First-principles data

Formula	Case	Functional	Remark	Result
a-InGaZnO (In:Ga:Zn = 5:1:6)	O atom (bonded to 2 In and 1 Ga; 3.06 Å from the defect) at interstitial H (charge +1; as a hydroxyl; nearest metals Zn at 2.2 Å, Zn at 2.5 Å, In at 2.6 Å, In at 2.7 Å and Ga at 2.9 Å)	r2SCAN	such values missed their lab check; a learned potential made the glass	quadrupole coupling C_Q of ¹⁷O 5.15 MHz; field-gradient asymmetry η 0.48
a-InGaZnO (In:Ga:Zn = 1:3:6)	O atom (bonded to 1 In and 3 Zn; 3.24 Å from the defect) at an O vacancy holding one H (charge +1; as H on metal; the missing O was bonded to 1 In, 1 Ga and 1 Zn; nearest metals Ga at 2.0 Å, Zn at 2.3 Å, In at 2.7 Å, Zn at 3.3 Å and Zn at 3.5 Å)	LAK on r2SCAN geometries	such values missed their lab check; a learned potential made the glass; includes a lasting rearrangement of the glass	quadrupole coupling C_Q of ¹⁷O 2.10 MHz
amorphous InGaZnO4 of low density (4.75 g/cm³)	O atom (bonded to 3 In; 3.89 Å from the defect) at interstitial H (charge -1; as a hydroxyl; nearest metals Ga at 2.4 Å, In at 2.5 Å, Zn at 2.7 Å, In at 2.9 Å and In at 3.0 Å)	LAK on r2SCAN geometries	such values missed their lab check; a learned potential made the glass; metals trap two of the electrons, and in HSE06 such forms are almost never as stable as charge +1	quadrupole coupling C_Q of ¹⁷O 4.10 MHz
Ga2O3 in the amorphous phase	O atom (bonded to 3 Ga; 2.79 Å from the defect) at interstitial H (charge +1; as a hydroxyl; nearest metals Ga at 2.4 Å, Ga at 2.5 Å, Ga at 3.0 Å, Ga at 3.3 Å and Ga at 3.4 Å)	r2SCAN	such values missed their lab check; a learned potential made the glass	quadrupole coupling C_Q of ¹⁷O 4.02 MHz; field-gradient asymmetry η 0.12
a-InGaZnO (In:Ga:Zn = 3:1:2)	O atom (bonded to 2 In and 2 Zn; 3.55 Å from the defect) at interstitial H (charge -1; as H on metal; nearest metals Ga at 1.7 Å, In at 1.9 Å, Zn at 2.2 Å, Ga at 3.0 Å and In at 3.4 Å)	r2SCAN	such values missed their lab check; a learned potential made the glass; the structure isn't a minimum in HSE06; usually not the lowest form at this charge	quadrupole coupling C_Q of ¹⁷O -1.06 MHz; field-gradient asymmetry η 0.59
amorphous In-Ga-O with In:Ga = 2:1	O atom (bonded to 3 In; 2.56 Å from the defect) at an O vacancy holding two H (charge +2; as one H on metal and a hydroxyl; the missing O was bonded to 4 In; nearest metals In at 2.1 Å, In at 2.2 Å, In at 2.3 Å, In at 2.6 Å and In at 3.6 Å)	r2SCAN	such values missed their lab check; a learned potential made the glass	quadrupole coupling C_Q of ¹⁷O 5.57 MHz; field-gradient asymmetry η 0.35
a-InGaZnO (In:Ga:Zn = 2:1:1)	O atom (bonded to 3 In and 1 Ga; 2.73 Å from the defect) at an O vacancy (charge 0; the missing O was bonded to 1 In and 2 Ga; nearest metals Ga at 1.6 Å, Ga at 1.6 Å, In at 2.1 Å, Zn at 3.2 Å and In at 3.2 Å)	LAK on r2SCAN geometries	such values missed their lab check; a learned potential made the glass	quadrupole coupling C_Q of ¹⁷O -3.11 MHz
a-InGaZnO (In:Ga:Zn = 4:2:3)	O atom (bonded to 3 In; 2.86 Å from the defect) at an O vacancy (charge +2; the missing O was bonded to 3 In; nearest metals In at 2.3 Å, In at 2.4 Å, In at 2.7 Å, Ga at 3.0 Å and Zn at 3.1 Å)	r2SCAN	such values missed their lab check; a learned potential made the glass; includes a lasting rearrangement of the glass	quadrupole coupling C_Q of ¹⁷O 5.34 MHz; field-gradient asymmetry η 0.38